compound, case, method, remark, result
amorphous SiO2 with 4.1 OH/nm², "reaction O-H* + Mo(PhEt)2 → O-Mo(PhEt)(PhEt·H)* (Mo(PhEt)2 = bis(ethylbenzene)molybdenum) at a full inhibitor layer of acetic acid (bound by AcOH + OH* → C2H3O2* + H2O; 3.4 per nm²), less one molecule per cell,, 1.45 nm² periodic slab model", rev-vdW-DF2//r2SCAN+rVV10, not checked against measurements; a structure isn't fully relaxed; an unconfirmed saddle; one patch of a glass that a learned potential made; the slab has a lower form, activation barrier (from the adsorbed state) 1.97 eV
"H-terminated Si(100)-(2×1), one H per dimer atom", "etch step (*O)2(*SiH)SiH + HCl(g) → (*O)2SiHCl + *SiH2 (HCl breaking the Si-Si dimer bond; O inserted in two of its back bonds), in-plane supercell area: 1.18 nm2", ωB97M-V//r2SCAN+rVV10, r2SCAN+rVV10 missed its lab check on barriers, activation barrier (from the adsorbed state) 1.41 eV; transition-state energy (relative to the separated reactants) 1.29 eV; reverse barrier 2.88 eV; overall barrier (largest rise from any state to a later one) 1.41 eV
Ti(0001) with 0.8 Cl per nm² on its terrace, "etch step *Ti + *Cl → TiCl(g) (the Ti is an adatom, and takes Cl from the terrace), 1.19 nm² cell", rev-vdW-DF2//r2SCAN+rVV10, not checked against measurements; its electronic state is in doubt; r2SCAN+rVV10's magnetism here may be an artefact; the saddle may be that of another motion, activation barrier 0.16 eV; reverse barrier (from the adsorbed products) 0.09 eV
YF3(010), "ligand transfer F* + SiCl2(CH3)2 → Cl* + SiFCl(CH3)2, which hands Cl to a top Y atom (originally bonded to 8 F), 1.66 nm² cell", rev-vdW-DF2//r2SCAN+rVV10, r2SCAN+rVV10 missed its lab check on barriers; a higher saddle may lie on the way; the saddle covers only a later part of the step, "activation barrier (from the adsorbed state) 0.62 eV; transition-state energy (relative to the separated reactants) 0.16 eV; overall barrier (largest rise from any state to a later one, desorption included) 0.62 eV"
hydrogen-covered (0001) face of 4H-SiC with bilayer-high surface steps, "reaction SiH2(g) + H* → SiH3* (insertion in a surface bond) at a surface C atom at a step's edge, 2.62 nm² simulation cell", ωB97M-V//r2SCAN+rVV10, not checked against measurements; a barrierless path may exist, activation barrier (from the adsorbed state) 0.97 eV; reverse barrier 2.96 eV; overall barrier (largest rise from any state to a later one) 0.97 eV
hydroxylated α-Al2O3(0001) surface (15.3 bridging OH nm⁻²), "reaction O-H* + AlMe2Cl → O-AlMeCl* + CH4 (first ligand exchange), 1.37 nm² simulation cell", RPBE//r2SCAN+rVV10, r2SCAN+rVV10 missed its lab check on barriers, activation barrier (from the adsorbed state) 0.71 eV; transition-state energy (relative to the separated reactants) 0.05 eV; reverse barrier (from the adsorbed products) 1.65 eV
bare anatase TiO2(101) surface, "etch step Cl2(g) → Cl (on 1 O) + Cl (on 1 Ti) (Cl2 breaking its Cl-Cl bond), in-plane supercell area: 1.16 nm2", HSE06-D3(BJ)//r2SCAN+rVV10, not checked against measurements, activation barrier (from the adsorbed state) 0.89 eV; transition-state energy (relative to the separated reactants) 0.43 eV; reverse barrier 0.53 eV; overall barrier (largest rise from any state to a later one) 0.89 eV
β-Si3N4(0001) with a NH2 coverage of 6.0 nm⁻² and a NH coverage of 6.0 nm⁻², "etch step F2(g) → 2 F (near the surface, with no covalent bond to it), with none of the surface's bonds parted (the first reaction of F2 near the Si-N back bond of (*N)2SiF2; once the site has reacted with 1 HF; the site also has a dative bond to *NH2), in-plane supercell area: 1.50 nm2", r2SCAN+rVV10, this method missed its lab check on barriers; another bond may react more easily; no saddle was found, activation barrier (from the start of the path) 0.00 eV
porous organosilicate glass (SiCOH) with two methyl groups to three Si (modelled as Si27C18O45H54), "reaction Si-CH3 + NH3 → Si-NH2 + CH4 of one molecule with one Si-CH3 bond, at the bond with the lowest transition state found", rev-vdW-DF2 on r2SCAN+rVV10 geometries, "barely checked against measurements; the glass is a bond-switching model; probably about 0.2 eV too low, to judge by coupled cluster on molecules", activation barrier (from the molecule's lowest state beside the bond) 2.25 eV
H/Si(001)-(2×1) with ε∥ = +3.0%, "reaction Sn (second layer) + Si (top layer) → Sn (top layer) + Si (second layer) (direct exchange between the top two layers; the two bonded atoms swap places directly, with no adatom or vacancy to help), 2.51 nm² simulation cell", rev-vdW-DF2//r2SCAN+rVV10, not checked against measurements, activation barrier 2.80 eV; reverse barrier 2.66 eV; overall barrier (largest rise from any state to a later one) 2.86 eV
Cu2O(100) with 5.6 bridging OH per nm² (a model of copper's native oxide), "reaction HfI4 → HfI3* + I* (with one of the surface's OH pulled off it and onto the Hf in the product's settled form), 1.43 nm² cell", optB88-vdW//r2SCAN+rVV10, r2SCAN+rVV10 missed its lab check on barriers; a lower path may exist; includes a rearrangement of the surface; the saddle covers only part of the step, activation barrier (from the adsorbed state) 0.45 eV
"Mo(110), with half a layer of O in threefold hollows (2×1)", "etch step HCl(g) → Cl (on 3 Mo) + H (on 1 O) (HCl splitting its H-Cl bond, starting over Mo and O), in-plane supercell area: 1.12 nm2", r2SCAN+rVV10, not checked against measurements; no saddle was found; the barrier from the intact adsorbed state is unknown, activation barrier (from the start of the path) 0.00 eV
clean Ru(0001), "reaction C2H5S* + H2 → EtSH + H* at a full inhibitor layer of ethanethiol (bound by EtSH → C2H5S* + ½ H2; 6.3 per nm²), 1.57 nm² periodic slab model", rev-vdW-DF2//r2SCAN+rVV10, r2SCAN+rVV10 missed its lab check on layers' densities and losses; a lower path may exist, activation barrier (from the adsorbed state) 0.83 eV; transition-state energy (relative to the separated reactants) 0.79 eV; largest barrier from a minimum on the path itself 1.09 eV
"bare germanium (001) wafer surface, 2×1 reconstructed", "reaction Ga(CH3)3(g) → Ga(CH3)2* + CH3* (dissociative adsorption; the two halves go to the two atoms of one dimer) at whichever two nearby dimer atoms give the lowest path (bare Ge and bare Ge), 2.56 nm² simulation cell", r2SCAN+rVV10, this method missed its lab check on barriers; no saddle was found, activation barrier (from the start of the path) 0.00 eV
bare InP(110), "reaction H2S(g) → SH* + H* (dissociative adsorption; SH goes to the In atom and H to the P atom) at two top atoms that surface each other across a trough (bare In and bare P), computational cell spanning 1.47 nm^2", HSE06-D3(BJ)//r2SCAN+rVV10, r2SCAN+rVV10 missed its lab check on barriers, activation barrier (from the adsorbed state) 0.25 eV; transition-state energy (relative to the separated reactants) -0.72 eV; reverse barrier 0.31 eV
adsorbate-free Si(001)-(2×1) strained biaxially by −1.5% in the surface plane, "reaction Ge (second layer) + Si (top layer) → Ge (top layer) + Si (second layer) (direct exchange between the top two layers; the two bonded atoms swap places directly, with no adatom or vacancy to help), 2.29 nm² simulation cell", RPBE//r2SCAN+rVV10, not checked against measurements; a bare dimer is flat rather than buckled in some state, activation barrier 1.29 eV; reverse barrier 1.53 eV